## o-hafnium oxide in Pca2_1, Zr_Hf–Zr_Hf, charge -1, spin 1/2, about C1 symmetry, nucleus: O with 2 Hf at 2.01 to 2.08 Å and 1 Zr at 2.19 Å, 3.58 Å from the atom with the most spin
r2SCAN on HSE06 geometries results
remark: the electron may be partly the host's own; in a test radical the isotropic part was over 25% off the all-electron value
¹⁷O A_iso: -19.4 MHz
A_dip(¹⁷O) (A∥ = A_iso + 2A_dip): -4.53 MHz

## alpha-Al2O3 in R-3c, C on Al's site next to Zn on Al's site, charge +3, spin 3/2, about C3 symmetry, nucleus: O with 4 Al at 1.83 to 2.04 Å, 2.72 Å from the atom with the most spin, mean of 3 alike
DFT-HSE06 results
remark: a state with opposed spins is lower; the ground state is unsure
¹⁷O A_iso: -1.14 MHz
A_dip(¹⁷O) (A∥ = A_iso + 2A_dip): -1.47 MHz
quadrupolar coupling constant χ of oxygen-17: 1.74 MHz
nuclear quadrupole coupling asymmetry η: 0.46
spin density integrated over the atom's Voronoi cell: 0.025 electrons
site-projected net spin of s character (PAW sphere): 0.001 electrons

## monoclinic ZrO2 in P21/c, Cl on O's site next to Mg on Zr's site, charge 0, spin 1/2, on the O site with 3 Zr at a mean 2.09 Å, about C1 symmetry, nucleus: O with 3 Zr at 2.05 to 2.13 Å, 2.69 Å from the atom with the most spin
DFT-HSE06 results
remark: this charge is never the stable one
¹⁷O A_iso: -6.04 MHz
A_dip(¹⁷O) (A∥ = A_iso + 2A_dip): -5.37 MHz
quadrupolar coupling constant χ of oxygen-17: -0.97 MHz
nuclear quadrupole coupling asymmetry η: 0.69
spin density integrated over the atom's Voronoi cell: 0.029 electrons
site-projected net spin of s character (PAW sphere): 0.001 electrons

## ordered Hf0.5Zr0.5O2 in Pc, Sc_Hf–Y_Hf, polar orthorhombic phase, Hf and Zr in alternate (001) planes, charge -1, spin 1/2, about C1 symmetry, nucleus: O with 2 Hf at 2.05 to 2.13 Å and 1 Zr at 2.17 Å, 4.96 Å from the atom with the most spin
r2SCAN on HSE06 geometries results
remark: this charge is never the stable one; in a test radical the isotropic part was over 25% off the all-electron value
¹⁷O A_iso: -6.37 MHz
A_dip(¹⁷O) (A∥ = A_iso + 2A_dip): -6.42 MHz